## InNi₃Co₂Er (Pnma)
PBE results
lattice constant a: 8.165 Å
lattice constant b: 4.712 Å
lattice constant c: 10.37 Å